Calculated properties

## α-NbPt3, under biaxial strain of +1% in the (100) plane
HSE06 results
calculated electronic band gap: 0.00 eV

## CrFeIr2 in Pmmm, under biaxial strain of +2% in the (001) plane
r²SCAN results
calculated electronic band gap: 0.00 eV

## Ru4NiAl5 in C2/m, +1.5% uniaxial strain along [010]
HSE06 results
calculated electronic band gap: 0.00 eV

## fcc Rn
rVV10 results
calculated electronic band gap: 4.31 eV